When the reaction Ge-O + H2 → Ge-H + H-O of one molecule with one Ge-O bond in amorphous GeO2 (at one 1.75 Å bond picked as typical, with the attacked Ge bonded to 4 O, and the leaving O to 2 Ge at an angle of 132° to the bond, at the transition state) is calculated with r2SCAN+rVV10 (remark: a learned potential made the glass; reducing the cations instead may be far more favourable), the imaginary wavenumber with the rest of the glass held still is 1247 cm-1, the distance from the attacked Ge to the leaving O is 1.90 Å, the distance from the attacked Ge to the molecule's attacking H is 1.82 Å, the distance from the molecule's attacking H to the transferred H is 1.01 Å and the distance from the leaving O to the transferred H is 1.24 Å.

We ran ωB97M-V//ωB97X-D3(BJ) on gaseous GaMe2(OPh) (name: dimethyl(phenoxo)gallium) (remark: not checked against measurements) and found that its vertical ionization energy is 8.01 eV, its adiabatic ionization energy is 7.48 eV, its adiabatic electron affinity is 0.40 eV and its anion vertical detachment energy is 1.49 eV.

We ran r2SCAN + T-matrix and Boltzmann transport on boron-site aluminum (Al<sub>B</sub>) in cubic BAs in F-43m (charge q = 0, n<sub>def</sub> = 1×10²⁰ cm⁻³) (remark: this method missed its lab check) and found that its lattice thermal conductivity at 300 K (with only the defect's mass change) is 895 W/(m K) and its lattice thermal conductivity at 300 K (with only the defect's force-constant change) is 201 W/(m K).

When Ti–O bond cleavage in Ti(OH)<sub>3</sub>-OTi(OH)<sub>3</sub> (a cluster model of TiO<sub>2</sub>) by H<sub>2</sub>PO<sub>4</sub>⁻ in aqueous solution (explicit solvation by 3 extra H2O, etchant conc. 1 M, alternate mechanism to the lowest found, via initial addition of the new ligand to the metal) is calculated with PBE0-D3(BJ)/SMD//B3LYP-D4 (remark: this method missed its lab check; the metal has fewer neighbors than in many solids, so may react far more easily than its film; the metal may hold too few waters; ωB97M-V's barriers on metals are below measured ones; forms with a further bridge, which can be much lower, were left out), the Gibbs energy barrier at 25 °C (largest rise from the reactants or any minimum reached first) is 53.9 kJ/mol.